{"formula": "Zr₂CuGe", "sg": "#11", "xc": "DFT-r2SCAN", "elastic tensor component C11 [GPa]": 261, "elastic tensor component C12 [GPa]": 75.3, "elastic tensor component C13 [GPa]": 88.5, "elastic tensor component C22 [GPa]": 218, "elastic tensor component C23 [GPa]": 115, "elastic tensor component C33 [GPa]": 180}